{"compound": "KNiBO3", "space_group": "P213", "system": "(110) surface", "method": "r²SCAN+U", "surface formation energy [J/m2]": 0.65}
{"compound": "RbYSeS", "space_group": "R3m", "system": "(10-17) surface", "method": "r²SCAN+rVV10", "surface formation energy [J/m2]": 0.55}
{"compound": "Sc6AgPb(10-10) slab", "space_group": "P-6m2", "method": "DFT (r2SCAN)", "surface formation energy [J/m2]": 1.12}
{"compound": "ordered In0.5Ga1.5S3(100) slab", "space_group": "Pc", "method": "r²SCAN+rVV10", "remark": "may be polar", "surface formation energy [J/m2]": 0.65}
{"compound": "LiC2(10-10) slab", "space_group": "P6/mmm", "method": "DFT (r2SCAN)", "surface formation energy [J/m2]": 0.11}
{"compound": "ordered LiHf0.5Zr0.5CoSi(101) slab", "space_group": "P-4m2", "system": "no spin", "method": "DFT (r2SCAN)", "remark": "may be polar", "surface formation energy [J/m2]": 1.73}
{"compound": "ordered TlMg6Cd2In0.5Al0.5Se9(001) slab", "space_group": "Pm", "method": "DFT (r2SCAN)", "remark": "may be polar", "surface formation energy [J/m2]": 0.82}
{"compound": "Co2Ga2SnGe", "space_group": "R3m", "system": "(11-26) surface, no spin", "method": "DFT (PBEsol)", "surface formation energy [J/m2]": 1.18}
{"compound": "Sc6CoTe2(21-30) slab", "space_group": "P-62m", "method": "r²SCAN+rVV10", "surface formation energy [J/m2]": 1.13}
{"compound": "full-Heusler Ni2ZrSn(331) slab", "system": "no spin", "method": "DFT (r2SCAN)", "surface formation energy [J/m2]": 1.68}
{"compound": "PbVO3(OH)", "space_group": "P-1", "system": "(11-1) surface", "method": "r²SCAN+rVV10", "surface formation energy [J/m2]": 0.41}
{"compound": "CsHg2AuSi2Te6", "space_group": "P2/c", "system": "(001) surface", "method": "r²SCAN+rVV10", "surface formation energy [J/m2]": 0.17}
{"compound": "Hf2PdN", "space_group": "P4/nmm", "system": "(111) surface", "method": "DFT (r2SCAN)", "surface formation energy [J/m2]": 1.64}
{"compound": "Sc5Pd4Pt5ZnSn4(101) slab", "space_group": "I-4", "method": "DFT (LDA)", "surface formation energy [J/m2]": 1.54}
{"compound": "ordered GaTe0.75S0.25(11-20) slab", "space_group": "R3m", "method": "r²SCAN+rVV10", "surface formation energy [J/m2]": 0.79}
{"compound": "Be2PN3(13-3) slab", "space_group": "Cc", "method": "DFT (r2SCAN)", "remark": "may be polar", "surface formation energy [J/m2]": 2.50}